At the LAK level, ordered Hf0.5Ti0.5Si (P21/m, No. 11) shows a D(E) averaged from about 0.2 eV below to about 0.2 eV above E_F of 0.235 states/eV per atom.
At the PBE level, Ge2 Mo3 Si2 Zr1 (Pmm2, No. 25) (under an applied pressure of 12 GPa) shows a D(E) averaged from about 0.2 eV below to about 0.2 eV above E_F of 0.488 states/eV per atom.
According to r2SCAN+rVV10, Nb2AlC MAX phase has a D(E) averaged from about 0.2 eV below to about 0.2 eV above E_F of 0.369 states/eV per atom.
At the r2SCAN+rVV10 level, TiNbCSn (P3m1) (at 0.5 GPa) (remark: doubtful) shows a D(E) averaged from about 0.2 eV below to about 0.2 eV above E_F of 0.670 states/eV per atom.
According to r²SCAN, TaGe (tantalum germanide) (F-43m, No. 216) (under an applied pressure of 4 GPa) has a D(E) averaged from about 0.2 eV below to about 0.2 eV above E_F of 0.658 states/eV per atom and a Fermi velocity averaged over the Fermi surface of 4.510 10⁵ m/s.
According to PBEsol, FePd (iron palladium) (R-3m, No. 166) has a D(E) averaged from about 0.2 eV below to about 0.2 eV above E_F of 0.848 states/eV per atom, a Fermi velocity averaged over the Fermi surface of 3.932 10⁵ m/s, a spin polarization near the Fermi level of -66.78 % and a maximum local spin moment of 2.922 μ_B. In the lab, FePd (P4/mmm) shows an ordered moment of 2.9 μB (for Fe, neutron diffraction).
According to PBEsol, intermetallic CuCoAl (Pmmm, No. 47) (lattice parameters set to CuRhAl values) has a D(E) averaged from about 0.2 eV below to about 0.2 eV above E_F of 0.667 states/eV per atom, a Fermi velocity averaged over the Fermi surface of 4.208 10⁵ m/s, a shear modulus (VRH average) of 45.33 GPa, a Hill-averaged Young's modulus of 111.5 GPa, a maximum local spin moment of 0.000 μ_B and a Poisson's ratio (Voigt–Reuss–Hill average) of 0.230.
According to LDA, C3 Ge1 Si4 (P3m1, No. 156) has a D(E) averaged from about 0.2 eV below to about 0.2 eV above E_F of 0.220 states/eV per atom.
At the PBE level, Be3La2Sb4 (beryllium lanthanum antimonide) (P-6m2, No. 187) shows a D(E) averaged from about 0.2 eV below to about 0.2 eV above E_F of 0.308 states/eV per atom.
According to PBE, ordered Hf0.5Ti0.5N (P4/mmm, No. 123) (uniaxially strained by +1.6% along [110]) has a D(E) averaged from about 0.2 eV below to about 0.2 eV above E_F of 0.423 states/eV per atom, a Fermi velocity averaged over the Fermi surface of 7.204 10⁵ m/s, an E(ε) − E(0) of 4.234 meV atom⁻¹ and a σ_uniaxial (tensile > 0) of 8.105 GPa.
According to PBEsol, intermetallic Co3Sn2 (R-3m, No. 166) (+4.5% (0001) biaxial strain, out-of-plane dimension fixed) has a D(E) averaged from about 0.2 eV below to about 0.2 eV above E_F of 1.296 states/eV per atom, a spin polarization near the Fermi level of -44.11 %, a maximum local spin moment of 0.638 μ_B, an E(ε) − E(0) of 58.27 meV atom⁻¹ and a mean biaxial stress (tension positive) of 12.25 GPa.
At the LDA level, Sc2IrCoO6 (scandium iridium cobalt oxide) (P4mm, No. 99) shows a D(E) averaged from about 0.2 eV below to about 0.2 eV above E_F of 0.492 states/eV per atom, a spin polarization near the Fermi level of -13.89 % and a maximum local spin moment of 0.272 μ_B.
According to PBEsol, intermetallic IrPtAl2 (P4/mmm, No. 123) (lattice parameters set to CoPtAl2 values) has a D(E) averaged from about 0.2 eV below to about 0.2 eV above E_F of 0.491 states/eV per atom, a Fermi velocity averaged over the Fermi surface of 4.295 10⁵ m/s, an orientationally averaged unscreened plasma frequency of 5.942 eV, a ħω_p,ab of 6.162 eV, a ħω_p,c of 5.475 eV and a product of resistivity and electron mean free path, averaged over directions of 10.02 10⁻¹⁶ Ω m².
At the PBEsol level, intermetallic TiNbRu4Al2 (P4/mmm, No. 123) shows a D(E) averaged from about 0.2 eV below to about 0.2 eV above E_F of 0.567 states/eV per atom.
According to PBE, intermetallic Pt2CoNiAl4 (P4/mmm, No. 123) has a D(E) averaged from about 0.2 eV below to about 0.2 eV above E_F of 0.436 states/eV per atom.
At the LDA level, ordered Ti0.5Zr0.5C (P4/mmm, No. 123) (lattice parameters set to TiTaC2 values) shows a D(E) averaged from about 0.2 eV below to about 0.2 eV above E_F of 0.153 states/eV per atom and a Fermi velocity averaged over the Fermi surface of 5.018 10⁵ m/s.
According to PBEsol+SOC, hexagonal rhenium diboride (uniaxially strained by +2% along [1-100]) has a D(E) averaged from about 0.2 eV below to about 0.2 eV above E_F of 0.218 states/eV per atom.
At the WC level, Ga2 Ge1 S4 (R-3m, No. 166) shows a D(E) averaged from about 0.2 eV below to about 0.2 eV above E_F of 0.148 states/eV per atom.
According to r²SCAN, LiAgH3 (lithium silver hydride) (R3c, No. 161) has a D(E) averaged from about 0.2 eV below to about 0.2 eV above E_F of 0.108 states/eV per atom.
According to r²SCAN, GaBSb2 (P-6m2) has a D(E) averaged from about 0.2 eV below to about 0.2 eV above E_F of 0.424 states/eV per atom and a Fermi velocity averaged over the Fermi surface of 8.267 10⁵ m/s.
At the WC level, Cu4Ag2GaSn (Amm2) (+2% biaxial strain in the (010) plane, other dimensions held) shows a D(E) averaged from about 0.2 eV below to about 0.2 eV above E_F of 0.272 states/eV per atom.
At the PBE level, C1 N1 Ta2 (P4/nmm, No. 129) (+3% (100) biaxial strain, out-of-plane dimension fixed) shows a D(E) averaged from about 0.2 eV below to about 0.2 eV above E_F of 0.403 states/eV per atom, an E(ε) − E(0) of 40.54 meV atom⁻¹ and a mean biaxial stress (tension positive) of 18.36 GPa.
According to LDA (VWN), BiP (bismuth phosphide) (P-6m2, No. 187) has a D(E) averaged from about 0.2 eV below to about 0.2 eV above E_F of 0.481 states/eV per atom.
According to AM05, B20 nickel monosilicide has a D(E) averaged from about 0.2 eV below to about 0.2 eV above E_F of 0.329 states/eV per atom.
According to revPBE, intermetallic TiMoRe2 (Fm-3m, No. 225) has a D(E) averaged from about 0.2 eV below to about 0.2 eV above E_F of 0.390 states/eV per atom and a Fermi velocity averaged over the Fermi surface of 4.061 10⁵ m/s.
At the PBEsol level, HgGeO3 (R32) (-3% biaxial strain in the (0001) plane, other dimensions held) (remark: doubtful) shows a D(E) averaged from about 0.2 eV below to about 0.2 eV above E_F of 0.024 states/eV per atom.
According to rSCAN, intermetallic Ni2PdIn3 (Cmmm, No. 65) has a D(E) averaged from about 0.2 eV below to about 0.2 eV above E_F of 0.475 states/eV per atom.
According to LDA, MoN (molybdenum mononitride) (P63mc, No. 186) (wurtzite-type initial configuration) has a D(E) averaged from about 0.2 eV below to about 0.2 eV above E_F of 0.627 states/eV per atom and a Fermi velocity averaged over the Fermi surface of 3.376 10⁵ m/s.
At the PBEsol level, Ti3VSi4 (titanium vanadium silicide) (Pm, No. 6) shows a D(E) averaged from about 0.2 eV below to about 0.2 eV above E_F of 0.539 states/eV per atom.
At the r2SCAN+D3(BJ) level, intermetallic LiLu2ZnIn2 (P-6m2, No. 187) shows a D(E) averaged from about 0.2 eV below to about 0.2 eV above E_F of 0.702 states/eV per atom.
At the r²SCAN level, As1 Ga3 In1 N3 (Amm2, No. 38) shows a D(E) averaged from about 0.2 eV below to about 0.2 eV above E_F of 0.057 states/eV per atom.
According to PBEsol, RuPd2NiGe4 (ruthenium palladium nickel germanide) (Pm, No. 6) has a D(E) averaged from about 0.2 eV below to about 0.2 eV above E_F of 0.308 states/eV per atom.